crystal  symmetry  system  method  result  measured
MoMnB2  #38  -  r²SCAN  formation energy -0.49 eV atom⁻¹  -
sodium tetrafluoroaluminate (NaAlF$_4$)  Cmcm  -  HSE  computed E$_{gap}$ 9.25 eV  -
Li$_2$SrTiO$_4$  I$\bar{4}$2m  -  r²SCAN  formation energy -2.91 eV atom⁻¹  -
Li$_7$Lu$_2$Ir$_3$  P4/mmm  -  GGA-PBEsol  V/N 17.5 Å^3/atom  -
BaHgI$_2$  Fm$\bar{3}$m  -  r2SCAN+rVV10  calculated density 6.57 g/cm³; signed distance to the hull of all other phases (positive above) 96 meV atom⁻¹; E$_{coh}$ per atom 2.94 eV atom⁻¹  -
NbGaAl$_2$  I4/mmm  -  r²SCAN  formation energy -0.46 eV atom⁻¹  -
CuInSn2P4  I-4  temperature: 300  r²SCAN  max. principal κ$_L$ (300 K, BTE, r2SCAN) 32.80 W/mK; lattice thermal conductivity along the least conductive direction at 300 K (BTE, r2SCAN) 31.41 W/mK; ratio of maximum to minimum directional lattice thermal conductivity at 300 K from the Boltzmann transport equation with the r2SCAN functional 1.04; average lattice thermal conductivity κ$_L$ at 300 K without isotope scattering (Boltzmann transport equation, r2SCAN) 34.76 W/mK; average relative linewidth ⟨Γ/ω⟩ at 300 K from the r2SCAN phonon Boltzmann equation 0.6 %; relative coherence contribution to the lattice thermal conductivity at 300 K (BTE, r2SCAN) 0.0 %  -
barium monoaluminate (BaAl$_2$O$_4$)  I$\bar{4}$  -  r²SCAN  calculated density 3.80 g/cm³; signed distance to the hull of all other phases (positive above) 55 meV atom⁻¹; E$_{coh}$ per atom 6.21 eV atom⁻¹  BaAl2O4 (P63): density 3.99 g/cm³